First-principles data

Formula; Space group; System; Method; Remark; Binding energy of the solute–vacancy pair (positive values mean binding) [eV]
MoP (molybdenum monophosphide); P6̄m2, no. 187; vacancy-mediated migration of Fe, P-site substitutional–vacancy pair, vacancy also on the P site; optB86b-vdW on r2SCAN geometries; not checked against measurements; 0.01
Al1 C1 Ti2; P6₃/mmc, no. 194; vacancy-mediated migration of Pt, Al-site substitutional–vacancy pair, vacancy also on the Al site; RPBE on r2SCAN geometries; not checked against measurements; 0.22
TiSi₂ (titanium disilicide); Cmcm, no. 63; vacancy-mediated migration of Re, Ti-site substitution plus Ti vacancy, a < c < b cell convention; r2SCAN; not checked against measurements; 0.37
Al3 Ni2; P3̄m1, no. 164; vacancy-mediated migration of K, Al-site substitutional–vacancy pair, vacancy also on the Al site; RPBE on r2SCAN geometries; "not checked against measurements; the host rearranges differently round the pair and the lone vacancy"; 3.37
VN (vanadium(III) nitride); P6̄m2, no. 187; vacancy-mediated migration of Os, replacing vanadium, with a vanadium-site vacancy as its partner; optB86b-vdW on r2SCAN geometries; not checked against measurements; 0.58
TaC (tantalum(IV) carbide); Fm3̄m, no. 225; vacancy-mediated migration of Sc, Ta-site substitutional–vacancy pair, vacancy also on the Ta site; optB86b-vdW on r2SCAN geometries; not checked against measurements; -0.10
Al₃Sc (scandium trialuminide); Pm3̄m, no. 221; vacancy-mediated migration of Zr, from substitutional Zr on the Al sublattice plus an Al vacancy, the most stable pair having Zr on an Sc site; RPBE on r2SCAN geometries; "not checked against measurements; the host rearranges differently round the pair and the lone vacancy"; 0.53
Ta₂C (ditantalum carbide); P3̄m1, no. 164; vacancy-mediated migration of Fe, Ta-site substitutional–vacancy pair, vacancy also on the Ta site; PBEsol on r2SCAN geometries; not checked against measurements; 0.51
IrO₂ (iridium(IV) oxide); P4₂/mnm, no. 136; vacancy-mediated migration of La, Ir-site substitutional–vacancy pair, vacancy also on the Ir site; PBEsol on r2SCAN geometries; "not checked against measurements; a structure wasn't relaxed in its final electronic state; the host rearranges differently round the pair and the lone vacancy"; 1.22
Al3 Ru2; I4/mmm, no. 139; vacancy-mediated migration of Os, Ru-site substitutional–vacancy pair, vacancy also on the Ru site; r2SCAN; not checked against measurements; 0.02
ZrB₂ (zirconium boride); P6/mmm, no. 191; vacancy-mediated migration of Bi, Zr-site substitutional–vacancy pair, vacancy also on the Zr site; PBEsol on r2SCAN geometries; "not checked against measurements; may not be converged with the cell's size"; 0.52
NbSi₂ (niobium disilicide); P6₂22, no. 180; vacancy-mediated migration of Bi, Si-site substitutional–vacancy pair, vacancy also on the Si site; RPBE on r2SCAN geometries; not checked against measurements; 0.89
Al1 Os1; Pm3̄m, no. 221; vacancy-mediated migration of Hf, Al-site substitutional–vacancy pair, vacancy also on the Al site; PBEsol on r2SCAN geometries; "not checked against measurements; in the lowest pair an atom of Os has filled the Al vacancy and left its own site empty"; 0.17
Al1 Ir1; Pm3̄m, no. 221; vacancy-mediated migration of Ti, Ir-site substitutional–vacancy pair, vacancy also on the Ir site; RPBE on r2SCAN geometries; not checked against measurements; 0.01
TiN (titanium(III) nitride); Fm3̄m, no. 225; vacancy-mediated migration of Ga, N-site substitutional–vacancy pair, vacancy also on the N site; optB86b-vdW on r2SCAN geometries; not checked against measurements; 0.06
PtAl₂ (platinum dialuminide); Fm3̄m, no. 225; vacancy-mediated migration of Mn, Al-site substitutional–vacancy pair, vacancy also on the Al site; optB86b-vdW on r2SCAN geometries; not checked against measurements; -0.01
Ru1 Ti1; Pm3̄m, no. 221; vacancy-mediated migration of Au, Ru-site substitutional–vacancy pair, vacancy also on the Ru site; r2SCAN; not checked against measurements; 0.36
ZrSi₂ (zirconium disilicide); Cmcm, no. 63; vacancy-mediated migration of Fe, substitutional on the Zr site, bound to V_Zr, lattice parameters c < a < b; RPBE on r2SCAN geometries; "not checked against measurements; may not be converged with the cell's size"; 0.58
Pd2Si; P-62m; Na migration by the vacancy mechanism, on Pd's site, paired with a vacancy of Pd; PBEsol on r2SCAN geometries; not checked against measurements; 0.10
RuSi (ruthenium monosilicide); Pm3̄m, no. 221; vacancy-mediated migration of Mn, Si-site substitutional–vacancy pair, vacancy also on the Si site; PBEsol on r2SCAN geometries; "not checked against measurements; may not be converged with the cell's size"; -0.09